Simulation summary

Formula  Space group  Functional  Result
monoclinic Sb2Ga2S5Se  No. 5  DFT-LDA  reciprocal of the direction-averaged inverse hole effective mass 0.662 m_0
trigonal NaTlS  No. 156  DFT (PBEsol)  formation energy from the elements -0.65 eV atom⁻¹
cubic NaAg3TiS4  No. 215  PET-OMat-S (machine-learned potential)  shear modulus (VRH average) 12.15 GPa; modulus of elasticity (Hill average) 32.55 GPa; C11 58.01 GPa; C12 21.86 GPa; C44 9.26 GPa; Poisson's ratio (Voigt–Reuss–Hill average) 0.340
Cs2Sr2PAs  P4mm  PBEsol+D3(BJ)  formation energy from the elements -0.82 eV atom⁻¹